DFT results

| Crystal | Space group | System | Method | Remark | Result |
|---|---|---|---|---|---|
| krutaite (CuSe₂) | - | - | DFT (r2SCAN) | - | bulk modulus B0 72 GPa |
| Ta₂Hf (112̄2) surface | No. 194 | - | DFT (r2SCAN) | - | surface energy γ 2.15 J/m2 |
| Y2In2S | R-3m | - | DFT (r2SCAN) | - | redness minus yellowness (a* − b*) -8.9 |
| CaMgZnAs2 | P3m1 | - | evGW0 | - | calculated VBM–CBM gap 1.86 eV |
| RuYCaSrO₆ (111̄) surface | No. 4 | - | DFT (r2SCAN) | - | surface energy γ 1.23 J/m2 |
| La₄GeTe₃ | No. 139 | - | DFT (r2SCAN) | - | bulk modulus B0 57 GPa |
| PtNiDy₂O₆ | No. 14 | temperature: 300 | Boltzmann equation in r2SCAN+U | without scattering by spins | κl,avg (300 K, phonon BTE, r2SCAN+U) 4.50 W/m-K; r2SCAN+U BTE phonon thermal conductivity κph in the direction of poorest heat conduction at 300 K 3.68 W/m-K |
| Pt₂S₃ | No. 166 | - | Eliashberg theory (on r2SCAN's linear response, with PBEsol's spin-orbit correction) | - | electronic heat capacity coefficient calculated with r2SCAN, after any correction for spin-orbit interaction 3.22 mJ/(mol K²); anisotropic Migdal–Eliashberg critical temperature Tc (r²SCAN, SOC-corrected where applicable) 0.2 K; EPC constant λ (r2SCAN, SOC-corrected where applicable) 0.39; isotropic Eliashberg Tc (r2SCAN, SOC-corrected where applicable) 0.2 K; r2SCAN London penetration depth λL in the clean limit, including any SOC correction 92 nm; clean-limit coherence length (r2SCAN, with any SOC correction) 2225 nm |